Calculated properties

intermetallic Mg2CdPb (space group F-43m), constrained to the Li2CdPb lattice by PBE (remark: doubtful) -> avg. Fermi velocity vF 8.840 10⁵ m/s
hcp Re by PBE (remark: doubtful) -> avg. Fermi velocity vF 4.979 10⁵ m/s
intermetallic NiIn2 (space group I4/mmm) by RPBE (remark: doubtful) -> avg. Fermi velocity vF 6.903 10⁵ m/s
tantalum tungsten nitride (TaWN2) (space group P4/mmm) by PBEsol (remark: doubtful) -> avg. Fermi velocity vF 6.696 10⁵ m/s
InGaNSb (space group R3m), under uniaxial strain of -2.4% in the [0001] direction by PBEsol+D3(BJ) (remark: doubtful) -> avg. Fermi velocity vF 4.235 10⁵ m/s
hcp Mg by r2SCAN (remark: doubtful) -> avg. Fermi velocity vF 9.252 10⁵ m/s
Ge2Si (space group I4/mmm) by r2SCAN -> avg. Fermi velocity vF 11.72 10⁵ m/s, energy relative to the P3m1 phase 608.8 meV atom⁻¹
L12 LuPd3 by PBE -> avg. Fermi velocity vF 4.089 10⁵ m/s, isotropically averaged Drude plasma energy 4.743 eV, ρ × λ (directional average) 12.74 10⁻¹⁶ Ω m²
intermetallic CaHoPd2 (space group Fm-3m), -1.5% (001) biaxial strain by PBE (remark: not the ground state) -> avg. Fermi velocity vF 0.396 10⁵ m/s, spin polarization near the Fermi level -95.35 %, largest local spin magnetic moment μ_spin 3.598 μ_B
B2 MnPd by PBEsol (remark: not the ground state; doubtful) -> avg. Fermi velocity vF 4.861 10⁵ m/s
Ag (space group Fm-3m) by PBE+D3(BJ) -> avg. Fermi velocity vF 14.27 10⁵ m/s, G_Hill 37.49 GPa, Hill Young's modulus EH 101.3 GPa, polycrystalline Poisson's ratio ν (Hill average) 0.352, longitudinal sound velocity vl (polycrystalline) 3.927 km/s, isotropic aggregate VS 1.878 km/s [experiment: shear modulus 30.3 GPa (fcc), Young's modulus 82.7 GPa (fcc), Poisson's ratio 0.38 (fcc), longitudinal speed of sound 3650 m/s (298 K), transverse speed of sound 1.59 km/s (polycrystal, 293 K)]
intermetallic TiTaRu2 (space group Fm-3m), at a pressure of 12 GPa by LDA+SOC -> avg. Fermi velocity vF 3.459 10⁵ m/s
Pb2CGe (space group R3m), [0001], [1-100] shear strain component = +1.8% by PBE+D3 (remark: doubtful) -> avg. Fermi velocity vF 8.167 10⁵ m/s
intermetallic BaY2Zr (space group P-6m2), +1% [1-100] uniaxial strain, lateral dimensions fixed by PBEsol (remark: doubtful) -> avg. Fermi velocity vF 2.362 10⁵ m/s
rock-salt AgF (space group Fm-3m) by PBEsol -> avg. Fermi velocity vF 2.160 10⁵ m/s
gadolinium yttrium oxide (GdYO2) (space group R3m) by revPBE -> avg. Fermi velocity vF 1.607 10⁵ m/s, largest local spin magnetic moment μ_spin 6.772 μ_B